r2SCAN predicts that a Pb-on-Ru substitution (Pb$_{Ru}$) in TiSi2-type Al$_2$Ru (substitution level 1/8) has a lattice parameter along the a axis of 4.726 Å, a cell parameter along the b axis of 8.139 Å, a lattice constant c of 9.071 Å, an average distance from the dopant site to its 10 nearest neighbors of 2.807 Å and a volumetric strain based on volume per atom of 5.775 %. r2SCAN gives a Hg-on-Zn substitution (Hg$_{Zn}$) in In$_5$Zn$_2$Zr$_4$ [P2/m, no. 10] (with 16.7% mercury) a lattice parameter along the a axis of 7.506 Å, a cell parameter along the b axis of 3.207 Å, a lattice constant c of 9.653 Å, an average distance from the dopant site to its 11 nearest neighbors of 2.972 Å and a volumetric strain based on volume per atom of 0.977 %. PBEsol gives InLiSe$_2$ [R$\bar{3}$m, no. 166] a lattice parameter along the a axis of 3.895 Å, a lattice constant c of 19.25 Å, a ρ of 5.508 g/cm^3, an average nearest-neighbor distance of 2.757 Å and a shortest nearest-neighbor distance of 2.751 Å. When InLiSe2 (orthorhombic, Pna21) is measured, the density is 4.47 g/cm³. r2SCAN gives A15 Cr$_3$Si a lattice parameter along the a axis of 4.472 Å. Experiment gives Cr3Si (Pm-3n) a = 4.556 Å (A15). r2SCAN gives Y2Ir3Zn [R-3m] a lattice parameter along the a axis of 5.496 Å and a lattice constant c of 12.19 Å. r2SCAN predicts that a Cd-on-Al substitution (Cd$_{Al}$) (site 6 of 8) in ordered AlAs$_{0.125}$Sb$_{0.875}$ [P3m1, no. 156] (substitution level 1/32) has a lattice parameter along the a axis of 4.313 Å, a lattice constant c of 28.54 Å, an average distance from the dopant site to its 4 nearest neighbors of 2.742 Å and a volumetric strain based on volume per atom of 0.404 %. PBEsol predicts that a Hf-on-Li substitution (Hf$_{Li}$) in Li$_2$O [Fm$\bar{3}$m, no. 225] (substitution level 1/32) has a lattice parameter along the a axis of 4.715 Å, an average distance from the dopant site to its 4 nearest neighbors of 2.058 Å and a volumetric strain based on volume per atom of 9.036 %. r2SCAN predicts that Ag substituting for Cu in Rh3Cu [I4/mmm] (1 in 8) has a lattice parameter along the a axis of 3.760 Å, a lattice constant c of 7.581 Å, an average distance from the dopant site to its 12 nearest neighbors of 2.709 Å and a volumetric strain based on volume per atom of 1.197 %. r2SCAN gives CuNi$_4$ [C2/m, no. 12] a lattice parameter along the a axis of 4.276 Å, a cell parameter along the b axis of 12.38 Å, a lattice constant c of 2.471 Å, a ρ of 9.275 g/cm^3, an average nearest-neighbor distance of 2.446 Å and an average distance between Cu and its 12 nearest neighbours of 2.482 Å. r2SCAN predicts that In substituting for Pt in Sr3CuPtO6 [C2/c] (1 in 4) (remark: not the ground state) has a lattice parameter along the a axis of 9.392 Å, a cell parameter along the b axis of 9.822 Å, a lattice constant c of 6.706 Å, an average distance from the dopant site to its 6 nearest neighbors of 2.158 Å and a volumetric strain based on volume per atom of 1.580 %. r2SCAN gives a S-on-Se substitution (S$_{Se}$) (site 2 of 6) in Cd$_2$MgSe$_3$ [Cm, no. 8] (substitution level 1/12) a lattice parameter along the a axis of 22.21 Å, a cell parameter along the b axis of 4.282 Å, a lattice constant c of 7.405 Å, an average distance from the dopant site to its 4 nearest neighbors of 2.545 Å and a volumetric strain based on volume per atom of -1.096 %. r2SCAN predicts that CaAuBi [R-3m] has a lattice parameter along the a axis of 4.829 Å and a lattice constant c of 25.35 Å. r2SCAN predicts that a C-on-Sn substitution (C$_{Sn}$) (site 1 of 2) in ordered Sn$_{0.375}$Si$_{0.625}$ [I$\bar{4}$2m, no. 121] (substitution level 1/15) has a lattice parameter along the a axis of 5.778 Å, a lattice constant c of 11.53 Å, an average distance from the dopant site to its 4 nearest neighbors of 2.014 Å and a volumetric strain based on volume per atom of -4.538 %. r2SCAN gives Ga substituting for Au in CuAuSn [I4/mmm] (1 in 10) a lattice parameter along the a axis of 4.142 Å, a lattice constant c of 12.67 Å, an average distance from the dopant site to its 9 nearest neighbors of 2.771 Å and a volumetric strain based on volume per atom of 0.139 %. r2SCAN gives Cd substituting for Ni in B2 NiAl [Pm-3m] (1 in 16) a lattice parameter along the a axis of 2.892 Å, an average distance from the dopant site to its 8 nearest neighbors of 2.633 Å and a volumetric strain based on volume per atom of 3.056 %. r2SCAN predicts that a Sb-on-Bi substitution (Sb$_{Bi}$) in rhombohedral AlBiO$_3$ (substitution level 1/8) has a lattice parameter along the a axis of 5.375 Å, a lattice constant c of 13.41 Å, an average distance from the dopant site to its 6 nearest neighbors of 2.369 Å and a volumetric strain based on volume per atom of 0.482 %. r2SCAN+D3(BJ) predicts that SnPtS3Se [Cm] has a lattice parameter along the a axis of 13.20 Å, a cell parameter along the b axis of 3.648 Å, a lattice constant c of 12.53 Å, a ρ of 6.176 g/cm^3, an average nearest-neighbor distance of 2.456 Å and a β angle of the conventional unit cell of 119.4 °. r2SCAN gives wurtzite AlP a lattice parameter along the a axis of 3.862 Å, a lattice constant c of 6.346 Å, a ρ of 2.348 g/cm^3, an average nearest-neighbor distance of 2.367 Å and a shortest nearest-neighbor distance of 2.367 Å. Measurements on AlP (sphalerite, F-43m) find a density of 2.36 g/cm³ (X-ray density). r2SCAN gives a Mn-on-Nb substitution (Mn$_{Nb}$) (site 1 of 2) in Ni$_5$Nb$_3$Sb$_5$ [C2, no. 5] (substitution level 1/6) a lattice parameter along the a axis of 13.05 Å, a cell parameter along the b axis of 5.928 Å, a lattice constant c of 9.222 Å, an average distance from the dopant site to its 4 nearest neighbors of 2.504 Å and a volumetric strain based on volume per atom of -0.311 %. r2SCAN gives Ni3Sn [P63/mmc] a lattice parameter along the a axis of 5.250 Å, a lattice constant c of 4.210 Å, a ρ of 9.741 g/cm^3, an average nearest-neighbor distance of 2.541 Å and a shortest nearest-neighbor distance of 2.512 Å. In the lab, it shows a = 5.3 Å (LT, Mg3Cd type, XRD). r2SCAN gives PtPd5Cu6 [C2/m] a lattice parameter along the a axis of 4.218 Å, a cell parameter along the b axis of 12.66 Å and a lattice constant c of 5.956 Å. r2SCAN predicts that Cu substituting for Si in SrSiO3 [Pm-3m] (1 in 8) has a lattice parameter along the a axis of 3.692 Å, an average distance from the dopant site to its 6 nearest neighbors of 1.978 Å and a volumetric strain based on volume per atom of 2.832 %. HSE06 predicts that a Se-on-O substitution (Se$_{O}$) (site 4 of 4) in Al$_4$SnO$_7$ [Pmn2$_1$, no. 31] (substitution level 1/28) has a lattice parameter along the a axis of 12.76 Å, a cell parameter along the b axis of 5.237 Å, a lattice constant c of 5.146 Å, an average distance from the dopant site to its 3 nearest neighbors of 2.337 Å and a volumetric strain based on volume per atom of 4.303 %. r2SCAN+D3(BJ) gives Mg substituting for In in InSiTe3 [P-31m] (1 in 6) a lattice parameter along the a axis of 7.045 Å, a lattice constant c of 7.219 Å, an average distance from the dopant site to its 6 nearest neighbors of 2.980 Å and a volumetric strain based on volume per atom of -1.071 %.